Computed values

[r2SCAN meta-GGA] ordered Sc0.5In0.25Al0.25N (C2/m, monoclinic): volume = 11 Å³/atom
[GGA-PBEsol] HfZrO4 (I-4m2), at 2.5 GPa: volume = 14 Å³/atom
[MS0] Hf3ZrC2N2 (P4/mmm): volume = 12 Å³/atom
[GGA-PBEsol] InGa2AlAs4 (Pmm2), -0.8% biaxial strain in the (001) plane: volume = 24 Å³/atom